compound  symmetry  case  theory  remark  median of the optical transition energies [eV]
sodium niobate  P4mm  -  SCAN  -  5.777
BeTe  P42/mnm  -  GW (G0W0@r²SCAN)  -  6.369
K2Cs2SSe  P4mm  -  DFT (PBEsol)  -  5.005
KYS2  P-3m1  -  r2SCAN meta-GGA  -  6.643
K2OsZnC6N6  Fm-3m  -  TASK  -  8.906
BeO  P42/mnm  -  DFT-LDA  -  13.86
SrMg2Bi2  I4/mmm  -  MN15-L  -  2.522
CsKMgSe2  I-4m2  -  AM05  -  4.900
RbNa2OCl  P4/mbm  -  HSE06+BSE  -  5.603
CdBiO2I  I4mm  -  HSE06+BSE  -  4.888
Pb6SiO8  F-43m  -  LAK  -  5.812
KBaSb  P4/nmm  -  DFT (PBEsol)  -  2.874
CaBiO2I  I4mm  fixed PbBiO2I cell  mBJ  -  6.828
RbInF2Cl2  P4/mmm  fixed CsInF2Cl2 cell  DFT (PBEsol)  -  9.658
Ba2AuInO4  P4/mmm  -  HSE06 hybrid DFT  doubtful: the result may have an error that comes from the set-up or the analysis  8.602
Mg5CdO6  P-6m2  fixed Mg5ZnO6 cell  DFT (PBEsol)  -  9.486
Ca2HfS4  I4/mmm  -  DFT (PBEsol)  -  4.005
Rb2LiIrO6  Fm-3m  -  r2SCAN meta-GGA  -  1.877